Computed values

a freestanding ZrO2 membrane with (111) faces and 5 cation layers, derived from the polar oIII polymorph (Pca2_1) (polar axis c, with 1 HF taken up on each face per 46 Å² cell) was studied in r2SCAN on r2SCAN+rVV10 geometries (remark: not checked against measurements; it may have no barrier to the lower form; sensitive to the arrangement of H; only metastable), where its vacuum level at the polarization's positive face minus that at its negative face equals -1.49 eV.
Within r2SCAN+rVV10, a free-standing (111) film of 5 cation layers cut from polar orthorhombic (Pca21) Hf0.5Zr0.5O2 (polar axis c, Hf and Zr in alternate planes, with 3 H2O taken up on each face and 1 × (H⁺ taken off on the positive face and H⁺ added on the negative face) per 45 Å² cell) (remark: not checked against measurements; sensitive to the arrangement of H) is found to have a vacuum level at the polarization's positive face minus that at its negative face of 0.99 eV and a change in ionisation energy from the bare film (from the bulk band edge, mean of both faces) of -0.73 eV.
Within PBEsol on r2SCAN+rVV10 geometries, a free-standing (101) film of 12 cation layers cut from polar orthorhombic (Pca21) HfO2 (polar axis c, with 1 × (OH⁻ added on the positive face and H⁺ added on the negative face) per 36 Å² cell) (remark: not checked against measurements; sensitive to the arrangement of H) is found to have a vacuum level at the polarization's positive face minus that at its negative face of 0.34 eV.